formula  space group  system  theory  remark  IP [eV]
La2PdNiSb2  P-6m2  (11-20) surface, 9.0 Å film  r2SCAN  -  3.89
Mg2GeO4  Fddd  (001) surface, 10.8 Å film  r2SCAN+D3(BJ)-ATM  -  7.05
In4S3Se3  C2, #5  (100) surface plane, 4.9 Å film  PBEsol  -  6.01
Ag2ZrCl6  R-3, #148  (11-20) surface plane, 9.9 Å film  PBEsol  -  6.92
BaTeS3  Pnma, #62  (001) surface plane, 11.0 Å film  SG4  -  4.74
BaCaZnAs2  Cmc21, #36  (110) surface plane, 8.4 Å film  PBEsol  -  3.08
Rb3TaSe2Po2  Fmm2, #42  (110) surface plane, 8.5 Å film  LDA  -  4.85
Ag2GeSSe2  Cmc21, #36  (010) surface plane, 10.7 Å film  r2SCAN  -  5.64
α-Li2IrO3  C2/m  (010) surface, 8.4 Å film  r2SCAN  -  5.51
Sr2BiI  -  (11-20)-oriented film, about 10 Å thick (on the ordered crystal's own axes), with As for the outermost Bi  r2SCAN  -  3.49
Ge2SeTe  P21/m, #11  two-dimensional (2D) nanosheet, 2 layers  rev-vdW-DF2  -  4.47
Hf2CN4  P-3m1, #164  (11-20) surface plane, 5.3 Å film  PBEsol  -  4.85
MnPt3O8  R-3m  sheet, 1 layer  HSEsol  not the ground state  8.54
Mg8SiSn3  Pm-3m  (111) surface, 11.5 Å film  LDA  -  3.53
RbCaCl3  R3c, #161  (11-20) surface plane, 3.8 Å film  PBEsol  -  6.72
SrPb4Se5  Immm  (010) surface, 12.2 Å film  HSEsol  -  4.76
MgPb2I6  C2/m  sheet, 2 layers  r2SCAN+D3(BJ)  -  6.33
NaBeP  P63/mmc, #194  (11-20) surface plane, 7.3 Å film  r2SCAN  -  4.79
CuHgSI  Pna21  (010) surface, 8.3 Å film  HSE06  -  6.00
Rb2CdSnCl6  R-3, #148  (10-10) surface plane, 4.4 Å film  LDA  -  6.58
PbCd2ZnSe4  Cm  (010) surface, 4.2 Å film  HSEsol  -  6.02
ZnAlPS  -  (11-20)-oriented film, about 13 Å thick (on the ordered crystal's own axes), with As for the outermost P  PBEsol  -  5.77
Al2Se3  Imm2, #44  (110) surface plane, 14.5 Å film  HSE03  -  6.74
CeH2P2O6  P-3m1, #164  two-dimensional (2D) nanosheet, 2 layers  r2SCAN+D4  -  7.02
KAuCl2  C2/m, #12  (100) surface plane, 16.3 Å film  HISS+SOC  -  7.57
Ca2ZnO3  Cmc21  (110) surface, 11.2 Å film  HSE12s  doubtful: the cells may differ in a second way, such as a distortion that only some of them made, so their differences needn't come from the stated change  4.57
Al2SSe2  Imm2, #44  (110) surface plane, 10.8 Å film  HSE06  -  7.04
BeAg2SnS4  I-42m, #121  (100) surface plane, 10.5 Å film  PBEsol  -  5.36
SrO4Cl2  Ccce, #68  two-dimensional (2D) nanosheet, 2 layers  r2SCAN+D3(BJ)  -  4.88
Si  C2/m  (100) surface, 12.0 Å film, hydrogen-capped  HSE06  -  5.06
CsTlZn2Sb2  P-3m1, #164  (11-20) surface plane, 9.0 Å film  HSE06  -  3.86
Ga2NP  -  (110) film, about 9 Å thick (on the ordered crystal's own axes), with Sb for the outermost P  sX-LDA  -  5.72